compound  system  method  remark  IP [eV]
HfTiAs2Br2  2D sheet, biaxial strain ε∥ = +4%  LDA  doubtful  5.84